triclinic In5GaAsP3Sb2 [P1, triclinic] by r2SCAN (remark: doubtful: the gap is so narrow that the bands may be inverted) => electron band mass 0.03 m_0
rhombohedral Cd4HgTe5 [R3m, rhombohedral] by r2SCAN => electron band mass 0.06 m_0
rhombohedral Cd6S5Se [R3m, rhombohedral] by PBEsol => electron band mass 0.10 m_0
rhombohedral GaB3N3P [R3m, rhombohedral] by HSE12s => electron band mass 0.43 m_0
tetragonal Na2BeGeSe4 [I-4, tetragonal] by PBEsol (remark: doubtful) => electron band mass 1.68 m_0
orthorhombic In2AlBAs4 [Amm2, orthorhombic] by HSE06 (remark: doubtful: the gap is so narrow that the bands may be inverted) => electron band mass 0.05 m_0
monoclinic ZnThBr6 [C2/m, monoclinic] by optB86b-vdW => electron band mass 0.57 m_0
rhombohedral CuGaS2 [R-3m, rhombohedral] by TASK => electron band mass 0.32 m_0; vs measured: CuGaS2 (I-42d): electron mass = 0.13 m_e (phase-shift-difference)
cubic Fr2BaSrF6 [Fm-3m, cubic] by r2SCAN => electron band mass 0.42 m_0
rhombohedral BaSrNBr [R3m, rhombohedral] by PBEsol => electron band mass 0.64 m_0
trigonal NaSrAlF6 [P312, trigonal] by MS-PBEl => electron band mass 0.57 m_0
triclinic Ag2Hg2Sc2TeS5 [P1, triclinic] by vdW-DF-cx => electron band mass 0.29 m_0
monoclinic HfZrSn2O8 [C2, monoclinic] by optB86b-vdW => electron band mass 0.45 m_0
BaHfAs2O8 [C2/m] by LDA (remark: doubtful) => electron band mass 0.88 m_0
rhombohedral Al4BP5 [R3m, rhombohedral] by MN15-L => electron band mass 0.35 m_0
rhombohedral Ba3Mg3SbAs2H3 [R3, rhombohedral] by PBEsol => electron band mass 0.28 m_0
orthorhombic Cs2PdBr3Cl [Amm2, orthorhombic] by PBEsol (remark: doubtful) => electron band mass 1.07 m_0
triclinic Na2HgSnSe3S [P1, triclinic] by r2SCAN => electron band mass 0.26 m_0
orthorhombic In2Ga3BAs6 [Pmm2, orthorhombic] by HSE06 => electron band mass 0.07 m_0
trigonal Cd4HgZnTe6 [P3m1, trigonal] by r2SCAN => electron band mass 0.07 m_0
rhombohedral LiMgN3O6 [R3m, rhombohedral] by LDA => electron band mass 2.72 m_0
tetragonal K2SrSiO4 [I-42m, tetragonal] by PBEsol+D3 => electron band mass 0.46 m_0
rhombohedral CdY2PbO6 [R3, rhombohedral] by r2SCAN => electron band mass 0.46 m_0
rhombohedral CdZn3S3Se [R3m, rhombohedral] by PBEsol => electron band mass 0.14 m_0
NbRuAs [F-43m] by r2SCAN => electron band mass 0.30 m_0
monoclinic Bi3SbS4Te2 [Pm, monoclinic] by r2SCAN+D3(BJ) => electron band mass 0.20 m_0
tetragonal LuInV2O8 [I-4, tetragonal] by BEEF-vdW (remark: doubtful) => electron band mass 1.49 m_0
LaRhH6 [R-3m] by PBEsol+U+SOC (remark: doubtful) => electron band mass 0.53 m_0
tetragonal AgAl2AsSe2 [I-4m2, tetragonal] by BEEF-vdW => electron band mass 0.13 m_0
monoclinic RbKPdBr2Cl2 [P2/m, monoclinic] by r2SCAN => electron band mass 0.93 m_0
rhombohedral KHCl2 [R-3m, rhombohedral] by LDA => electron band mass 0.49 m_0
triclinic BaPb3Ga4O10 [P1, triclinic] by MS-B86bl => electron band mass 0.91 m_0